Calculated properties

1. TiMn2Pt (P4/mmm, No. 123), 90-degree spiral spin configuration: PBEsol mean nearest-neighbor separation 2.649 Å
2. HfTiZr2Pt2Si6 (Cm): r2SCAN-L (remark: doubtful: it includes the strain energy of another functional's geometry) E_form -0.5 eV atom⁻¹
3. Hf6AlGaN (F-43m), on the lattice of Hf6InGaN: LAK mean density of states in a window of roughly ±0.2 eV centred on EF 0.795 states/eV per atom
4. HfTiGe2O8 (Imm2): HSE06 calculated minimum direct energy gap 3.458 eV
5. LaCuS2 (P63/mmc, No. 194): HSE06 calculated minimum direct energy gap 3.549 eV, median photon energy hν for optical transitions 6.909 eV
6. Cu2RhCo4Ni (P4/mmm, No. 123): HSE06 calculated electronic band gap 0.0 eV
7. NbNiGe (P4/nmm): MS-PBEl (remark: doubtful: it includes the strain energy of another functional's geometry) E_form -0.5 eV atom⁻¹
8. Cd6HgTe7 (R3m): HSE06 (remark: doubtful: it includes the strain energy of another functional's geometry) E_form -0.5 eV atom⁻¹